DFT results

[DFT-r2SCAN] orthorhombic Sc5Hf5Ge6 in #38: ratio of the second-greatest to the greatest of the three principal plasma energies = 0.88, share of sunlight that a flat surface absorbs = 49 %, transmittance of daylight through a film 10 nm thick = 21 %, plasmonic quality −ε1/ε2 at 633 nm = 0.00, reflectance at 633 nm = 48 %, contrast of the reflectance between polarisations at 633 nm = 9 points
[DFT-r2SCAN] trigonal TaGeSi in #153: ratio of the second-greatest to the greatest of the three principal plasma energies = 0.86, share of sunlight that a flat surface absorbs = 48 %, transmittance of daylight through a film 10 nm thick = 14 %, plasmonic quality −ε1/ε2 at 633 nm = 0.00, reflectance at 633 nm = 50 %, contrast of the reflectance between polarisations at 633 nm = 6 points
[r2SCAN+rVV10] hexagonal Hf5Sn3 in #193: ratio of the second-greatest to the greatest of the three principal plasma energies = 0.65, share of sunlight that a flat surface absorbs = 48 %, transmittance of daylight through a film 10 nm thick = 20 %, plasmonic quality −ε1/ε2 at 633 nm = 0.00, reflectance at 633 nm = 53 %, contrast of the reflectance between polarisations at 633 nm = 10 points
[r2SCAN+rVV10] tetragonal Hf3Si2 in #127: ratio of the second-greatest to the greatest of the three principal plasma energies = 0.81, share of sunlight that a flat surface absorbs = 48 %, transmittance of daylight through a film 10 nm thick = 26 %, plasmonic quality −ε1/ε2 at 633 nm = 0.00, reflectance at 633 nm = 49 %, contrast of the reflectance between polarisations at 633 nm = 0 points